rev-vdW-DF2//r2SCAN+rVV10 run on H-terminated Si(100)-(2×1) with one H per dimer atom, reaction Si-H* + SiH(NMe2)3 → Si-NMe2* + SiH2(NMe2)2 (ligand's swap with surface hydrogen), in-plane supercell area of 1.18 nm² (remark: not checked against measurements) finished: reactant Ead (negative for exothermic adsorption) = -0.59 eV, reaction energy after byproduct desorption, relative to the separated reactants = 0.08 eV, net energy change for adsorption plus surface reaction, starting from separated reactants and excluding product desorption = -0.28 eV, E_des of the gas-phase product = 0.36 eV